First-principles data

DFT (r2SCAN) run on tetragonal BaSr2Zn3 (P4/mmm) finished: modulus of rigidity (G) = 17.5 GPa, modulus of elasticity = 43.0 GPa, transverse contraction ratio = 0.23, volumetric mass density = 4.58 g/cc, bulk modulus (K) = 26.3 GPa, universal elastic anisotropy (AU) = 0.12